{"formula": "wurtzite CdSe", "sg": "P63mc", "case": "interstitial F", "xc": "r2SCAN+rVV10", "closest fluorine–cadmium distance, charge state +1 [Å]": 2.23}